Computed values

We ran DFT-LDA on K<sub>Na</sub><sup>0</sup> (site 1 of 2) in ordered K<sub>0.2</sub>Na<sub>0.8</sub>I (#71) (30-atom cell, chemical potentials of the pure elements) and found that its formation energy E<sub>f</sub> is -0.38 eV.
When V<sub>Ga</sub><sup>0</sup> (site 2 of 4) in Al<sub>3</sub>Ga<sub>4</sub>N<sub>5</sub>P<sub>2</sub> (#8) (28-atom cell, chemical potentials of the pure elements) is calculated with GGA-PBEsol, the formation energy E<sub>f</sub> is 5.80 eV.
When V<sub>Na</sub><sup>0</sup> in sodium chromium oxide (Na<sub>2</sub>CrO<sub>4</sub>) (#121) (28-atom cell, chemical potentials of the pure elements) is calculated with DFT-LDA (remark: doubtful: it includes the strain energy of another functional's geometry), the formation energy E<sub>f</sub> is 5.13 eV.
When V<sub>Zn</sub><sup>0</sup> (3-fold site) in magnesium zinc tungsten oxide (MgZn<sub>2</sub>WO<sub>6</sub>) (#146) (40-atom cell, chemical potentials of the pure elements) is calculated with HSE (remark: doubtful: it includes the strain energy of another functional's geometry), the formation energy E<sub>f</sub> is 6.10 eV.
We ran r²SCAN on Ti<sub>Pd</sub><sup>0</sup> (14-fold site) in Ti-Pd compound Ti<sub>3</sub>Pd<sub>4</sub> (#148) (28-atom host supercell, Pd-rich regime) and found that its formation energy E<sub>f</sub> is 2.38 eV.
We ran HSE on As<sub>In</sub><sup>0</sup> (site 2 of 2) in Al<sub>2</sub>As<sub>3</sub>In<sub>2</sub>P (#156) (32-atom cell, chemical potentials of the pure elements) and found that its formation energy E<sub>f</sub> is 1.85 eV.
When Hg<sub>P</sub><sup>0</sup> in cesium mercury phosphide (Cs<sub>4</sub>HgP<sub>2</sub>) (#166) (28-atom cell, chemical potentials of the pure elements) is calculated with r²SCAN, the formation energy E<sub>f</sub> is 1.71 eV.
When a neutral N interstitial in PdZn3 (C2/m) (32-atom cell, Pd-rich) is calculated with r²SCAN (remark: doubtful), the formation energy E<sub>f</sub> is 1.76 eV.
When V<sub>Pd</sub><sup>0</sup> in Co-Pd-Ni compound Co<sub>4</sub>PdNi<sub>3</sub> (#12) (32-atom cell, chemical potentials of the pure elements) is calculated with r²SCAN, the formation energy E<sub>f</sub> is 1.29 eV.
We ran PET-MAD-S 1.6 (machine-learned potential) on Zr<sub>i</sub><sup>0</sup> in aluminum hafnium zirconium carbide (Al<sub>4</sub>HfZr<sub>2</sub>C<sub>6</sub>) (#166) (52-atom cell, chemical potentials of the pure elements) and found that its formation energy E<sub>f</sub> is 1.87 eV.
We ran GGA-PBEsol on a neutral Te-on-Pt antisite in Pt3SeTe5 (P31m) (27-atom cell, from the pure elements) and found that its formation energy E<sub>f</sub> is 1.98 eV.
When V<sub>Te</sub><sup>0</sup> (next to 3 Mo) in MoSe<sub>2</sub>Te<sub>2</sub>W (#25) (24-atom cell, chemical potentials of the pure elements) is calculated with SevenNet-0 (machine-learned potential) (remark: doubtful: it includes the strain energy of another functional's geometry), the formation energy E<sub>f</sub> is 2.05 eV.
When V<sub>W</sub><sup>0</sup> in SSeW (#62) (24-atom cell, chemical potentials of the pure elements) is calculated with DFT-LDA (remark: doubtful: it includes the strain energy of another functional's geometry), the formation energy E<sub>f</sub> is 5.33 eV.
We ran TM on a neutral Li-on-Si antisite in Li2BaSiTe4 (I-42m) (32-atom cell, from the pure elements) (remark: doubtful: it includes the strain energy of another functional's geometry) and found that its formation energy E<sub>f</sub> is 1.77 eV.
We ran MACE-MPA-0 (machine-learned potential) on Mo<sub>Ni</sub><sup>0</sup> in strontium molybdenum nickel phosphide (SrMoNiP<sub>2</sub>) (#119) (25-atom cell, chemical potentials of the pure elements) and found that its formation energy E<sub>f</sub> is 0.65 eV.
We ran r2SCAN+D3(BJ) on P<sub>Ga</sub><sup>0</sup> (site 3 of 3) in indium gallium phosphide (InGa<sub>5</sub>P<sub>6</sub>) (#25) (24-atom cell, chemical potentials of the pure elements) and found that its formation energy E<sub>f</sub> is 3.13 eV.
We ran r²SCAN on P<sub>i</sub><sup>0</sup> in lanthanum manganese ruthenium phosphide (LaMnRuP<sub>2</sub>) (#119) (25-atom cell, chemical potentials of the pure elements) and found that its formation energy E<sub>f</sub> is 1.81 eV.
When Se<sub>S</sub><sup>0</sup> (site 3 of 4) in ordered ZnS<sub>0.5</sub>Se<sub>0.5</sub> (#6) (32-atom cell, chemical potentials of the pure elements) is calculated with r2SCAN+D4 (remark: doubtful: it includes the strain energy of another functional's geometry), the formation energy E<sub>f</sub> is 0.34 eV.
We ran HSE on a neutral La-on-Y antisite in La3Y2Sn3 (P63/mcm) (32-atom cell, from the pure elements) (remark: doubtful: it includes the strain energy of another functional's geometry) and found that its formation energy E<sub>f</sub> is 0.11 eV.
We ran MACE-MPA-0 (machine-learned potential) on La<sub>i</sub><sup>0</sup> in La-Pd compound La<sub>3</sub>Pd (#63) (24-atom host supercell, Pd-rich regime) and found that its formation energy E<sub>f</sub> is 2.55 eV.
When In<sub>Al</sub><sup>0</sup> (site 1 of 3) in ordered In<sub>0.25</sub>Al<sub>0.75</sub>N (#4) (32-atom cell, chemical potentials of the pure elements) is calculated with MACE-MPA-0 (machine-learned potential), the formation energy E<sub>f</sub> is 3.19 eV.
We ran optB86b-vdW on Pt<sub>Au</sub><sup>0</sup> in strontium platinum gold silicide (Sr<sub>2</sub>Pt<sub>3</sub>AuSi<sub>4</sub>) (#115) (40-atom cell, chemical potentials of the pure elements) (remark: doubtful: it includes the strain energy of another functional's geometry) and found that its formation energy E<sub>f</sub> is -1.04 eV.
When V<sub>Al</sub><sup>0</sup> (site 1 of 2) in Pd-Al compound PdAl<sub>3</sub> (#62) (32-atom host supercell, Pd-rich regime) is calculated with HSE (remark: doubtful: it includes the strain energy of another functional's geometry), the formation energy E<sub>f</sub> is 0.52 eV.
We ran r²SCAN on Bi_Cu^{0} in Y2CuGeBi (#194) (relative to the pure elements, supercell of 30 atoms) and found that its formation energy E<sub>f</sub> is 2.02 eV.